Computed values

Crystal; Case; Method; Remark; Fermi level above the 4H-SiC VBM at which charge states +3 and +1 have equal formation energy [eV]
substitutional C on the Si site with added F near the SiO2/4H-SiC{0001} interface; 5.8 Å inside 4H-SiC from interface 1, SiO2/4H-SiC on the (0001) Si face; r²SCAN; "one site in one model; includes a wider rearrangement of the stack; the same calculation in HSE06 missed its lab check"; 0.49